DFT results

Task: estimate the BLYP result for BeZn3Te2S2 (C2) (remark: doubtful: it includes the strain energy of another functional's geometry).
Answer: energy of mixing from BeZn3Te4 and BeZn3S4 in the I-42m structure 47.08 meV/atom